Simulation summary

At the HSE level, Cr_i in c-silicon (charge +1, spin 5/2, about Td symmetry, nucleus: Si with 4 Si at 2.36 Å, 6.09 Å from the atom with the most spin, mean of 24 alike) (remark: the isotropic part lacks core polarization) shows an isotropic part of the ²⁹Si hyperfine tensor of -0.55 MHz and a ²⁹Si anisotropic hyperfine parameter b (with A∥ = a + 2b) of -0.12 MHz. According to HSE, As_N in β-silicon nitride (space group P63/m, #176) (charge -1, spin 1/2, on the N site with 3 Si at a mean 1.74 Å, about C1 symmetry, nucleus: Si with 3 N at 1.75 to 1.77 Å, 1 As at 2.25 Å and 1 Si at 2.44 Å, with the most spin) (remark: this charge is never the stable one; the isotropic part lacks core polarization) has an isotropic part of the ²⁹Si hyperfine tensor of -299 MHz and a ²⁹Si anisotropic hyperfine parameter b (with A∥ = a + 2b) of -34.7 MHz. At the r²SCAN on HSE06 geometries level, a vacancy of O next to a vacancy of Si in α-quartz SiO2 (space group P3221) (charge +1, spin 1/2, about C1 symmetry, nucleus: Si with 4 O at 1.60 to 1.64 Å, 4.33 Å from the atom with the most spin) (remark: this charge is never the stable one; the isotropic part lacks core polarization) shows an isotropic part of the ²⁹Si hyperfine tensor of 2.08 MHz and a ²⁹Si anisotropic hyperfine parameter b (with A∥ = a + 2b) of -0.27 MHz. At the HSE level, Cu_Si in 4H-silicon carbide (space group P63mc, #186) (4H polytype, charge -1, spin 1, on the hexagonal site of Si, about C3v symmetry, nucleus: Si with 4 C at 1.84 to 1.90 Å, 3.14 Å from the atom with the most spin, mean of 3 alike) (remark: not fully relaxed; the isotropic part lacks core polarization) shows an isotropic part of the ²⁹Si hyperfine tensor of 9.31 MHz and a ²⁹Si anisotropic hyperfine parameter b (with A∥ = a + 2b) of 0.22 MHz. At the r²SCAN on HSE06 geometries level, V_Ge in zinc blende Si0.5Ge0.5 (an ordered alloy, charge -2, spin 1, about D2d symmetry, nucleus: Si with 4 Ge at 2.40 to 2.44 Å, 4.24 Å from the atom with the most spin, mean of 4 alike) (remark: a lower, rearranged state exists; the state is in doubt; the isotropic part lacks core polarization) shows an isotropic part of the ²⁹Si hyperfine tensor of -18.2 MHz and a ²⁹Si anisotropic hyperfine parameter b (with A∥ = a + 2b) of -2.43 MHz. At the HSE level, a nearest-neighbor Si_In–N_O pair in c-indium oxide (charge +1, spin 1/2, on the In site with 6 O at a mean 2.19 Å, about C1 symmetry, nucleus: Si with 4 O at 1.68 to 1.69 Å, part of the defect, 2.82 Å from the atom with the most spin) (remark: this charge is never the stable one; the isotropic part lacks core polarization) shows an isotropic part of the ²⁹Si hyperfine tensor of 7.02 MHz and a ²⁹Si anisotropic hyperfine parameter b (with A∥ = a + 2b) of -0.32 MHz. According to DD-PBE0 on HSE06 geometries, Zn_Si in sinoite (disilicon dinitride oxide) (charge -1, spin 1/2, about C1 symmetry, nucleus: Si with 1 O at 1.62 Å and 3 N at 1.71 to 1.73 Å, 1.73 Å from the atom with the most spin, the higher in isotropic coupling's size of 2 such) (remark: the isotropic part lacks core polarization) has an isotropic part of the ²⁹Si hyperfine tensor of 31.0 MHz and a ²⁹Si anisotropic hyperfine parameter b (with A∥ = a + 2b) of -0.46 MHz.